{"compound": "2H-SnS2", "space_group": "P-3m1", "system": "at 4.5 GPa", "method": "HSE06+D3(BJ)", "calculated band gap Eg [eV]": 1.93, "expt.": "SnS2 (P-3m1) at ambient pressure: band gap = 2.28 eV (single crystal, 300 K, indirect, XPS and IPES)"}
{"compound": "rhombohedral La2IrAg", "space_group": "R3m", "system": "on the lattice of La2NiAg", "method": "HSE06", "calculated band gap Eg [eV]": 0.00}
{"compound": "monoclinic ordered In0.5Ga0.5Se", "space_group": "P21/m", "method": "HISS", "V/N [Å³ per atom]": 31.6}
{"compound": "tetragonal ZrTa2Mo", "space_group": "P4/mmm", "method": "LAK", "V/N [Å³ per atom]": 19.6}
{"compound": "rhombohedral ordered In0.4Al0.6P0.4Sb0.6", "space_group": "R3m", "method": "PBEsol", "second-order elastic constant C44 [GPa]": 25.05, "Poisson's ratio νH in the Hill approximation": 0.290, "Vickers hardness HV from an empirical formula [GPa]": 4.187, "longitudinal sound velocity vl (polycrystalline) [km/s]": 4.590, "vt (polycrystal) [km/s]": 2.495, "Debye temperature ΘD from the average sound velocity [K]": 274.6}
{"compound": "orthorhombic Sr2MgSb2", "space_group": "Cmc21", "method": "r2SCAN", "V/N [Å³ per atom]": 34.3}
{"compound": "triclinic ordered Ba0.5Ca0.5Se0.5S0.5", "space_group": "P1", "method": "r2SCAN-L", "V/N [Å³ per atom]": 29.1}
{"compound": "Mg3Zn5Ge4", "space_group": "P-43m", "method": "r2SCAN-L", "remark": "doubtful: the cell and its end members may not have kept one structure", "energy relative to the composition-weighted average of Mg2Ge and Zn2Ge in their Fm-3m forms [meV per atom]": -13.11}